Computed values

one Hf atom on free-standing monolayer 1T-PtSe2 with one Se vacancy in the upper face by rev-vdW-DF2 on r²SCAN+rVV10 geometries (remark: the same calculation in r2SCAN+rVV10 missed its lab check; may not be converged) => transition-state energy relative to the isolated atom, for passage through the sheet -4.23 eV
substitutional N at the O site in amorphous Ga2O3, site: O, original bonds: O–Ga 1.86 Å, O–Ga 1.89 Å, O–Ga 1.96 Å by HSE06 (remark: a learned potential made the glass; not checked against measurements, and a related check on crystals missed; one site in one model) => trap level Et − Ev (+/-) 1.79 eV
180° domain wall on (11-20) in R3c LiNb0.864Ta0.136O3, the Y wall, one random arrangement of 220 sites by r²SCAN on r²SCAN+rVV10 geometries (remark: not checked against measurements) => domain-wall energy 158 mJ/m², average activation energy per unit wall area for moving a flat domain wall by one step 37 mJ/m²
gas-phase ion-pair formation e⁻ + SiBr(OMe)2 → Si(OMe)2⁺ + Br⁻ + e⁻ by r²SCAN-D4//ωB97X-D3(BJ) (remark: not checked against measurements) => thermochemical threshold at 0 K 7.34 eV
an isolated pair of neutral He and Fe atoms, lowest electronic state found, classical scattering by the repulsive part of the potential, He striking Fe at rest, by laboratory energy by scalar-relativistic r²SCAN (remark: not checked against measurements) => nuclear stopping cross-section εn at an incident energy of 107 eV 15.3 eV Å², nuclear stopping cross-section εn at an incident energy of 322 eV 22.2 eV Å², nuclear stopping cross-section εn at an incident energy of 1072 eV 29.5 eV Å², nuclear stopping cross-section εn at an incident energy of 3215 eV 30.5 eV Å²
the gas-phase dissociation NI2⁻ (in loosely held pieces) → NI⁻ (as loosely held pieces) + I by ωB97M-V//ωB97X-D3(BJ) (remark: not checked against measurements) => reaction energy for dissociation at 0 K 2.09 eV
the reaction Mo((CH3)3CN)* → Mo(CH3C(CH2)(CH3)N)* + H* on Mo(111) by harmonic transition-state theory on RPBE//rev-vdW-DF2 => log₁₀ of the forward rate constant kf (s⁻¹) at 200 °C 4.5, log₁₀ of the forward rate constant kf (s⁻¹) at 300 °C 6.0, log₁₀ of the forward rate constant kf (s⁻¹) at 400 °C 7.0, log10 kb (s⁻¹ per site, unit coverages) at 300 °C 5.4
amorphous TiO2 with 4.1 OH per nm², MoO2Cl2 adsorbed on a full inhibitor layer of acetylacetone (enol) (bound by Hacac + OH* → C5H7O2* + H2O; 2.0 per nm²), less one molecule per cell,, 1.46 nm² cell by transition-state theory on rev-vdW-DF2//r²SCAN+rVV10 (remark: not checked against measurements; a better pose may have been missed; one patch of a glass that a learned potential made; with estimated vibrations) => kB T² d ln k_des/dT for molecular desorption at 400 °C 0.88 eV, log10[k_des,mol (s⁻¹)] at 250 °C 8.6, log10[k_des,mol (s⁻¹)] at 400 °C 10.6, log10[k_des,mol (s⁻¹)] at 550 °C 11.7